With DFT (r2SCAN), we obtain for Ga2SrAs2 [P2/m] an atomic volume of 24.4 Å³ per atom.
With r²SCAN+rVV10, we obtain for AgCuZnSnTe4 [I-4] a decomposition energy ΔEd (compound minus competing phases) of 22 meV per atom.
Calculations on Ti5Pb5O14 [P1] with Boltzmann equation in r²SCAN+U yield a relative contribution of phonon coherences to the lattice thermal conductivity at 300 K (BTE, r2SCAN+U) of 38.12 %, a ratio of maximum to minimum directional lattice thermal conductivity at 300 K from the Boltzmann transport equation with r2SCAN+U of 1.90, a lattice thermal conductivity along the least conductive direction at 300 K (BTE, r2SCAN+U) of 1.36 W m-1 K-1, a mean fractional linewidth ⟨Γ/ω⟩ at T = 300 K from the r2SCAN+U phonon Boltzmann equation of 5.14 % and a κl,avg (300 K, phonon BTE, r2SCAN+U) of 2.06 W m-1 K-1.
With DFT (r2SCAN), we obtain for a (110) slab of AlY5Te4 [I4/m] a workfunction of 2.99 eV.
With DFT (PBEsol), we obtain for Ga5Ni2Y [Immm] a density of 7.32 g/cc, a decomposition energy ΔEd (compound minus competing phases) of 43 meV per atom and a density of states at the Fermi level of 0.30 per eV per atom.
With DFT (r2SCAN), we obtain for a (210) slab of PdFe2 [Fd-3m] an E_surf of 2.08 J m-2.
With r²SCAN+DMFT at 600 K with a fixed double counting, we obtain for chromium diboride [R-3m] (double counting: fixed, bands: r2scan, kelvin: 600) a relative change in resistivity for a tenfold reduction in the assumed scattering rate of 87 %.
With DFT (r2SCAN), we obtain for GaCu4Ho2Si3 [P4mm] a density of 7.82 g/cc, a decomposition energy ΔEd (compound minus competing phases) of -1 meV per atom and a density of states at the Fermi level of 0.27 per eV per atom.